Simulation summary

Compound & Symmetry & Theory & Result & measured \\
\hline
triclinic BiSnIn$_{5}$Sb$_{2}$Te & P1 & DFT-r2SCAN & density 5.803 g/cm³; mean distance to the nearest neighbour 2.834 Å; lattice constant a 6.632 Å; lattice constant b 8.114 Å; lattice constant c 8.123 Å; mean distance from Sb to its 4 nearest neighbours 2.847 Å & - \\
rhombohedral Ag$_{3}$Rb$_{2}$KSb$_{2}$ & R$\bar{3}$m & DFT-r2SCAN & density 4.833 g/cm³; mean distance to the nearest neighbour 3.122 Å; lattice constant a 6.352 Å; lattice constant c 22.92 Å; mean distance from K to its 14 nearest neighbours 4.116 Å; mean distance from Rb to its 14 nearest neighbours 3.815 Å & - \\
TaTiW2 & Fm-3m & DFT-r2SCAN & density 15.07 g/cm³; mean distance to the nearest neighbour 2.774 Å; lattice constant a 6.405 Å; mean distance from the Ti site to its 8 nearest neighbours 2.774 Å & - \\
tetragonal SnHf$_{2}$Mg & P4/mmm & DFT-r2SCAN & density 9.822 g/cm³; mean distance to the nearest neighbour 3.063 Å; lattice constant a 4.332 Å; lattice constant c 4.504 Å; mean distance from the Hf site to its 12 nearest neighbours 3.104 Å & - \\
orthorhombic NiMoZrSi$_{3}$ & Amm2 & DFT-r2SCAN & density 6.104 g/cm³; mean distance to the nearest neighbour 2.496 Å; lattice constant a 3.642 Å; lattice constant b 3.668 Å; lattice constant c 13.45 Å; mean distance from the Mo site to its 10 nearest neighbours 2.591 Å & - \\
In$_2$AlGaTeSe$_3$ & Cm, monoclinic & DFT-HSE06 & density 4.867 g/cm³; mean distance to the nearest neighbour 2.589 Å; lattice constant a 6.459 Å; lattice constant b 12.63 Å; lattice constant c 6.598 Å; β of the conventional cell 118.8 ° & - \\
Ba3SrN4Cl2 & P1 & DFT-r2SCAN & density 4.582 g/cm³; mean distance to the nearest neighbour 2.150 Å; lattice constant a 4.273 Å; lattice constant b 7.075 Å; lattice constant c 7.961 Å; mean distance from Sr to its 5 nearest neighbours 2.665 Å & - \\
RuSi & P4/nmm & DFT-r2SCAN & density 8.131 g/cm³; mean distance to the nearest neighbour 2.399 Å; lattice constant a 3.087 Å; lattice constant c 5.536 Å; mean distance from the Ru site to its 6 nearest neighbours 2.512 Å & RuSi (cubic): density 8.246 g/cm³ \\